First-principles data

Crystal	Symmetry	System	Functional	Remark	ΔΦ relative to the clean surface [eV]
Mo	Im-3m	solute Au on the (110) surface, unreconstructed, with the step along [1-11], on the vicinal (5 4 -1) surface with terraces 11.5 Å wide, one Au per 8.1 Å of step, with Au in place of a step-edge Mo atom	GGA-PBEsol	converged only to about 0.04 eV	0.08
hexagonal ruthenium	P6₃/mmc	foreign Mn atom on the (0001) crystal face, non-reconstructed (01-19) vicinal with terraces of mean width 10.5 Å bounded alternately by A and B steps, Mn dopant on a top-layer Ru site where the lower terrace meets the close-packed A step (square-faceted riser), line density 1 per 8.1 Å of step	GGA-PBEsol	converged only to about 0.04 eV	0.00
cubic copper	Fm-3m	foreign Pd atom on the (111) crystal face, stepped (557) surface, unreconstructed, close-packed {100}-faceted steps, 12.4 Å terraces, atomic Pd adsorbed at fcc terrace sites 7.6 Å apart parallel to the step	GGA-PBEsol	converged only to about 0.04 eV	-0.17
NiAl	Pm-3m	adsorbed atomic N on the (110) surface, unreconstructed, with the step along [1-11], on the vicinal (5 4 -1) surface with terraces 10.5 Å wide, one N per 9.9 Å of step, with N in the terrace's middle, bonded to 2 Al of the terrace and 2 Ni of the terrace	GGA-PBEsol	converged only to about 0.04 eV	-0.09
cubic platinum	Fm-3m	foreign Co atom on the (111) crystal face, vicinal (332) face without reconstruction, 12.8 Å terraces separated by close-packed B ledges (triangular microfacets), one Co solute per 8.3 Å of ledge, replacing an outermost-layer Pt atom at the foot of the ledge	GGA-PBEsol	converged only to about 0.04 eV	0.07